Computed values

Calculations on triclinic C11H19N3O6 (P-1, #2) with r²SCAN+rVV10 shifted to the HSE06 gap yield a refractive index extrapolated to infinite wavelength of 1.65, an electronic contribution to the dielectric constant of 2.73, a refractive index n (λ = 589 nm) of 1.68, a long-wavelength birefringence of 0.225, a 589 nm birefringence of 0.252 and an Abbe number of 35. With DFT (r2SCAN), we obtain for monoclinic Sr2PtAmO6 (P21/c, #14) a shortest Pt–O distance of 2.02 Å, a shortest Am–O distance of 2.17 Å and a shortest Sr–O distance of 2.53 Å. Calculations on orthorhombic SrCaAl2 (Cmcm, #63) with DFT (r2SCAN) yield a resistivity–mean free path product along the worst axis of 56.2 ×10⁻¹⁶ Ω m². Calculations on monoclinic LiLaS2 (P21/c, #14) with DFT (r2SCAN) yield an average volume of lithium atoms by Bader partitioning of 3.6 Å³, an average volume of lanthanum atoms by Bader partitioning of 21.1 Å³ and an average volume of sulfur atoms by Bader partitioning of 31.6 Å³. Calculations on rhombohedral LiTl2MoCl6 (R-3m, #166) with r²SCAN+U+rVV10 yield a ΔE to next VB (same spin) of 0.00 eV. With r²SCAN+rVV10, we obtain for tetragonal Cs2PbI2Br2 (I4/mmm, #139) an electron effective mass for density of states calculations of 0.74 m0, a conduction band effective density of states N_c at 300 K of 1.6e+19 cm⁻³, a gap to the next-higher conduction band of 0.00 eV, a hole eff. mass of 0.38 m0, a hole DOS effective mass of 1.0 m0 and an effective density of states for holes at T = 300 K of 2.6e+19 cm⁻³. Calculations on rhombohedral SrPdCuGa (R3m, #160) with DFT (r2SCAN) yield a calculated band gap E_g of 0.00 eV. Calculations on tetragonal Sc5Ni4In (P4/mmm, #123) with DFT (r2SCAN) yield a resistivity–mean free path product along the worst axis of 18.3 ×10⁻¹⁶ Ω m². Calculations on CePt4P2 (Pnma) with DFT (r2SCAN) yield an abs(m_spin) on Ce (SOC) of 0.84 μB. With r²SCAN+rVV10, we obtain for CsCeCoS3 (Cmcm) a shortest Co–S distance of 2.28 Å, a shortest Ce–S distance of 2.76 Å and a shortest Cs–S distance of 3.48 Å. With r²SCAN + spin-orbit coupling, we obtain for tetragonal CoNiCu (P4/nmm, #129) a m_L(Co) with spins along the c direction of 0.074 μB, a m_L(Ni) with spins along the c direction of 0.037 μB, an orbital magnetic moment of cobalt with spins along the a axis of 0.070 μB and an orbital magnetic moment of nickel with spins along the a axis of 0.041 μB. Calculations on Ta2WMo6 (C2/m) with DFT (r2SCAN) yield an interband ε_2 at 3 eV of 22 and an interband ε_2 at 5 eV of 21.